Computed values

hexagonal La2O3 (P-3m1), Co on La's site, in its lowest form at each charge | HSE (remark: not checked against measurements) | transition level above valence band (0/-1) 2.12 eV | pressure coefficient of the transition level's height above the valence band (0/-1) 8 meV/GPa | pressure coefficient of the transition level's depth below the conduction band (0/-1) -3 meV/GPa